DFT results

V_N + 2H defect close to the Si₃N₄/Si(001) interface, distance from interface 1 into the amorphous Si₃N₄: 0.3 Å | TASK (remark: one site in one model; one charge is only metastable; the passivant doesn't stay bonded at the defect; a nearby site is lower; a lower state of another sort isn't counted; includes a wider rearrangement of the stack; the same calculation in HSE06 missed its lab check) | transition level above valence band of Si (+1/0): 1.79 eV
V_O + 2H defect close to the Si₄O₅N₂/Si(001) interface, distance from interface 1 into the amorphous Si₄O₅N₂: 1.5 Å | TASK (remark: one site in one model; one charge is only metastable; the passivant doesn't stay bonded at the defect; the same calculation in HSE06 missed its lab check) | transition level above valence band of Si (+2/0): -0.92 eV
H interstitial near the Si(001) interface with Si₂N₂O, 1.0 Å deep in the Si from interface 1, bonds to 1 Si at charge +1 vs. 1 Si at charge -1 | r2SCAN (remark: one site in one model; one charge is only metastable; includes a wider rearrangement of the stack; the same calculation in HSE06 missed its lab check) | transition level above valence band of Si (+1/0): 2.83 eV
O_i near the interfaces of the HfO₂/SiO₂/Si(110) stack, 1.6 Å into the amorphous HfO2 from interface 3, the second interface of SiO2 with HfO2, bonded to 2 Hf + 1 O at charge 0, bonded to 3 Hf at charge -2 | HISS (remark: one site in one model; one charge is only metastable; the defect moves or rebonds away from this site; its depth differs with its charge; the same calculation in HSE06 missed its lab check) | transition level above valence band of Si (-1/-2): -0.89 eV
H interstitial near the Si(001) interface with SiO₂, 2.7 Å inside a-SiO₂ from interface 1, coordinated by 1 O (q = +1) or 1 Si (q = -1) | r2SCAN (remark: one site in one model; a metastable level in HSE06; the same calculation in HSE06 missed its lab check) | transition level above valence band of Si (0/-1): 0.27 eV
H interstitial near the Si(001) interface with HfO₂, 0.8 Å into the amorphous HfO2 from interface 2, the lower (001) face of Si against HfO2, bonded to 1 O at charge +1, bonded to 2 Hf at charge -1 | HSE06 (remark: one site in one model; one charge is only metastable; its rebonding leaves an atom further out short of a bond; its depth differs with its charge; this method missed its lab check) | transition level above valence band of Si (0/-1): -0.36 eV | transition level below conduction band of Si (0/-1): 1.48 eV | transition level above valence band of amorphous HfO2 (0/-1): 2.49 eV | transition level below conduction band of amorphous HfO2 (0/-1): 3.07 eV
H_i near the interfaces of the Hf₀.₅Zr₀.₅O₂/SiO₂/Si(001) stack, d = 1.7 Å into a-SiO₂ from the first SiO₂/Hf₀.₅Zr₀.₅O₂ interface (interface 2), 1×O in the +1 state, 2×Hf in the -1 state | r2SCAN (remark: one site in one model; its depth differs with its charge; the same calculation in HSE06 missed its lab check) | transition level above valence band of Si (+1/-1): 0.19 eV